Simulation summary

According to TASK, O interstitial near the amorphous Al2O3/amorphous SiO2 interface (depth 0.5 Å in amorphous Al2O3 measured from interface 2, bonds to 1 O and 1 Si in the +1 charge state and to 1 Al and 1 Si in the -2 state) (remark: one site in one model; the glass itself may hold the carrier; the defect moves or rebonds away from this site; the same calculation in HSE06 missed its lab check) has a (0/-1) charge transition level above the a-Al2O3 VBM of 0.91 eV.